Crystal, Space group, Case, Functional, Result, experiment
hexagonal In2S4Zn, P-3m1, -, HSE06 with spin-orbit coupling, theoretical band gap 1.01 eV, "In2S4Zn (hexagonal, P63mc): optical gap 2.44 eV (powder, hydrothermal flower-like particles about 1 um across, approximate value, UV-vis diffuse reflectance)"
Pd2Y3, R-3, -, r²SCAN+rVV10, bulk modulus 73 GPa, -
C2Mo2V, R-3m, -, the RPA on formation and cohesion (on r²SCAN's orbitals), formation energy by the RPA -0.25 eV per atom, -
NaTlTe, Pnma, -, HSE, theoretical band gap 1.10 eV, -
AgBi3O36Ta12, P1, -, r²SCAN, formation energy -2.69 eV per atom, -
Hf4InN3, P6_3/mmc, "(0001) face, sites: 1", "RPA, on RPBE's structures", adsorption energy of H in the RPA -1.24 eV; adsorption energy of N in the RPA -2.59 eV; adsorption energy of H less that of N in the RPA 1.35 eV, -
Cl8Cs3Mn2, R-3m, -, r²SCAN+U+rVV10, formation energy -1.82 eV per atom, -
Gd2Mo2O7, Fd-3m, (111) surface, r²SCAN, surface energy 1.12 J/m², -
Ni7Zn, Fm-3m, -, r²SCAN, formation energy -0.05 eV per atom, -
Cd3Rh2Ti3, P-62m, (10-10) face, r²SCAN, work function 4.21 eV, -
Y3ZnC3, P4/mmm, -, r²SCAN+D4, bulk modulus 114 GPa, -
LaLi3P2, P-3m1, (0001) face, r²SCAN, surface energy 0.63 J/m², -
AlLiMgPd, F-43m, (331) face, r²SCAN, surface energy 1.14 J/m², -
AsBa3Sb, P2_1/c, -, r²SCAN+rVV10, bulk modulus 28 GPa, -
As2FeV, Pmc2_1, (110) face, r²SCAN, work function 5.09 eV, -
AsN3Zn2, Cmc2_1, -, r²SCAN, bulk modulus 170 GPa, -